Simulation summary

Within r2SCAN+rVV10//rev-vdW-DF2, Al(CH₃CH(CH₂)CH₃)3Br on the Al termination of Al₃Ti(110) (remark: the same calculation in rev-vdW-DF2 missed its lab check) is found to have a formation energy (against Al(s), HBr(g), CH4(g) and H2(g)) of 6.08 eV. Within RPBE//rev-vdW-DF2, H atom adsorbed on Mo(110) at a NH precoverage of 12.5 nm⁻² (cell cross-section 1.12 nm^2) (remark: the same calculation in rev-vdW-DF2 missed its lab check on clean surfaces) is found to have a formation energy (against H2(g)) of -0.21 eV and a change in adsorption energy from the clean surface (positive if weaker) of 0.37 eV. OSiO* on Ir(211) was studied in RPBE//rev-vdW-DF2 (remark: the same calculation in rev-vdW-DF2 missed its lab check), where its formation energy (against H2O(g), SiH4(g) and H2(g)) equals -1.64 eV. Within rev-vdW-DF2, SiH* on Ru(0001) (remark: this method missed its lab check) is found to have a formation energy (against SiH4(g) and H2(g)) of -1.64 eV.